| compound | symmetry | method | average volume per atom [Å³/atom] |
|---|---|---|---|
| Mg2TeSe | P-6m2, #187 | DFT (PBE) | 24 |
| WNb | R-3m, #166 | DFT (PBEsol) | 17 |